{"compound": "IrPtCuAl3", "space_group": "#99", "method": "MACE-MPA-0 (machine-learned potential)", "bulk modulus [GPa]": 185}
{"compound": "Sn2ZrPbO6", "space_group": "P4/mmm", "method": "SevenNet-l3i5 (machine-learned potential)", "bulk modulus [GPa]": 139}